First-principles data

## vanadium chromium aluminum germanide (VCrAlGe) in F-43m
r2SCAN meta-GGA results
mean atomic volume: 15 A^3/atom

## cadmium beryllium oxide (CdBeO2) in I-42d
HSE06 hybrid DFT results
mean atomic volume: 10 A^3/atom

## magnesium niobium oxide (Mg6NbO8) in Cmmm
evGW0 from r2SCAN results
Eg^dir (evGW₀): 3.11 eV

## HgGa2O4 in Fd-3m, (210) surface
r2SCAN meta-GGA results
remark: may be polar
γ_surf: 1.1 J/m^2

## smirnite (Bi2O5Te)
r2SCAN+rVV10 results
ΔHf: -1.3 eV/atom

## lithium ruthenium nitride (LiRu7N2) in R3m
r2SCAN meta-GGA results
net magnetization: 0.0 μB/atom

## SnP2O6 in R-3
r2SCAN meta-GGA results
elastic shear modulus: 50 GPa
E: 117 GPa

## beryllium niobium oxide (Be2Nb2O7) in C2/c
HSE06 hybrid DFT results
ΔHf: -2.6 eV/atom

## CaMnSiS4 in I-4
r2SCAN meta-GGA results
D_calc: 2.74 g/cm3
E_coh per atom: 4.43 eV/atom

## silver gold antimonide (Ag2AuSb) in I4/mmm
r2SCAN meta-GGA results
r.m.s. velocity on the Fermi surface: 10.85 10⁵ m/s
ωp,a: 7.39 eV
b-axis plasma energy ħω_p: 7.39 eV
c-axis plasma frequency: 6.70 eV

## potassium magnesium aluminum phosphide (KMgAlP2) in P2/m
HSE06 hybrid DFT results
net magnetization: 0.0 μB/atom

## Cd2GeSiAs2P2 in P1
r2SCAN meta-GGA results
ΔHf: -0.2 eV/atom

## (0 0 1) AgInSe2O8 surface in C2/m
r2SCAN meta-GGA results
γ_surf: 0.3 J/m^2

## Al6Sb4Te3 in Imm2
r2SCAN+rVV10 results
D_calc: 4.10 g/cm3
energy relative to the most stable decomposition products: 35 meV per atom
E_coh per atom: 3.48 eV/atom

## (1 2 0) Al3MgAs3Te surface in Pmn21
r2SCAN meta-GGA results
γ_surf: 0.5 J/m^2

## Y3N2S in P-3m1
r2SCAN meta-GGA results
smallest principal plasma frequency ħω_p: 2.07 eV
middle principal plasma frequency normalised by the highest: 1
total solar absorptance of a smooth, flat surface: 55 %
light transmittance τv of a layer of thickness 200 nm under daylight illumination: 11 %
LSPR quality factor −ε′/ε″ (λ = 555 nm): 0.00
power reflection coefficient at 555 nm: 10 %

## Pb2SeS in R-3m, temperature: 900, bands: hse06, carriers: holes, doping: 19
strained cells' stresses (r2SCAN+rVV10) results
longitudinal elastic stiffness given to AMSET: 99 GPa

## cesium lithium yttrium telluride (CsLiYTe3) in Cmcm
optB86b-vdW results
net magnetization: 0.0 μB/atom

## titanium vanadium oxide (TiV2O6) in Pmn21
HSE06, on the structure from r2SCAN+U, of the electrons alone, at long wavelengths results
optical refractive index: 2.551
linear birefringence: 0.110

## BaCa2 intermetallic in I4/mmm
r2SCAN meta-GGA results
net magnetization: 0.0 μB/atom

## CuAu3Ga3AlTe8 in P-4, temperature: 300
r2SCAN+rVV10 results
c-axis lattice thermal conductivity at 300 K from the Boltzmann transport equation with r2SCAN: 0.42 W m-1 K-1

## Ba8MnGe in P4/nmm, wavelength: 555, thickness: 10
r2SCAN meta-GGA results
CIELAB yellow-blue coordinate b*: 12
C* value in CIELAB colour space: 12
total solar absorptance of a smooth, flat surface: 50 %
light transmittance τv of a layer of thickness 10 nm under daylight illumination: 49 %
hyperbolic bandwidth: 0.00 eV
absolute reflectance anisotropy between polarizations at 555 nm: 4 points

## LiTiPtGa in F-43m
HSE06 hybrid DFT results
mean atomic volume: 14 A^3/atom

## yttrium copper oxide (Y3CuO6) in P-1
the RPA on the bulk modulus (on r2SCAN's orbitals) results
RPA bulk modulus: 147 GPa